At the PBEsol level, a supported Mg_5 cluster on bare c-TaN(100) with a distorted substrate (no chemical reaction with the support) (remark: the same calculation in r2SCAN+rVV10 missed its lab check; a larger cell may hold a lower, longer shape; a soft, vacancy-free slab, unlike the real crystal) shows an energy of the heaped or upright form less the flat-lying form of 0.64 eV.

At the rev-vdW-DF2 level, a 2-atom W cluster on Si(111), with one CH3 on each top Si atom (unreacted with the surface) (remark: the same calculation in r2SCAN+rVV10 missed its lab check) shows an energy of the heaped or upright form less the flat-lying form of -0.03 eV.

At the r2SCAN+rVV10 level, Fe_6 cluster supported on a MoS2 monolayer (no chemical reaction with the support) (remark: this method missed its lab check; its magnetic state differs between methods; the flat form isn't level) shows an energy of the heaped or upright form less the flat-lying form of -1.33 eV.

At the PBEsol level, a supported Rh3 cluster on CH3-modified SiO2(101) (α-cristobalite phase, Si-CH3 density 4.9 nm⁻²) (no chemical reaction with the support) (remark: the same calculation in r2SCAN+rVV10 missed its lab check; rests on an intact structure that is metastable against reacting with the surface) shows an energy of the heaped or upright form less the flat-lying form of -0.39 eV.